Simulation summary

[PET-OMat-S (machine-learned potential)] hexagonal PdPtLa₂P₂ [P6̄m2], under biaxial strain of -2% in the (0001) plane: ΔE vs. the undeformed cell = 11.28 meV per atom, mean in-plane stress σ_∥ (positive = tensile) = -4.121 GPa
[PET-OMat-S (machine-learned potential)] ZrCuSn [P63mc]: cell volume per atom = 19 Å3/atom
[PBEsol] orthorhombic Mo₃Ti₃Si₄ [Amm2]: lowest optical phonon frequency at Γ (imaginary shown as negative) = 128.4 cm^-1
[HSE06+D3(BJ)] rhombohedral TaS₂ [R3̄m] (remark: doubtful: the k-mesh, or the interpolation on it, may be too coarse): density of states within about 0.2 eV of the Fermi energy = 0.380 states/eV per atom
[PBEsol+DMFT] tetragonal GaPt₂TiSr [I4̄m2]: calculated bandgap energy = 0.0 eV
[LDA] monoclinic ordered Y₃Al₀.₅Ga₀.₅Se₂ [C2/m], under biaxial strain of +1% in the (001) plane: density of states within about 0.4 eV of the Fermi energy = 0.302 states/eV per atom
[Buckingham (force field)] brookite TiO₂ [Pbca], +1.6% [001] uniaxial strain, lateral dimensions fixed: ΔE vs. the undeformed cell = 2.688 meV per atom, tension-positive uniaxial stress = 5.044 GPa
[MACE-MPA-0 (machine-learned potential)] hexagonal SnInCu₆ [P6̄m2] (remark: without LO-TO splitting): highest optical phonon frequency at Γ = 196 cm^-1
[rev-vdW-DF2] orthorhombic Cu₂V [Cmcm]: density of states within about 0.4 eV of the Fermi energy = 0.916 states/eV per atom
[PBEsol] orthorhombic In₃Sc₄N₇ [Immm]: calculated bandgap energy = 1.4 eV
[HSE06+D3] Mg2VI6 [P-31m]: calculated bandgap energy = 3.9 eV
[r2SCAN] rhombohedral ordered Cd₀.₄Zn₀.₆O [R3m]: calculated bandgap energy = 0.4 eV; vs expt.: Cd0.4Zn0.6O (alloy, wurtzite, P63mc): optical gap 2.95 eV (direct, electrodeposited polycrystalline film, optical transmission)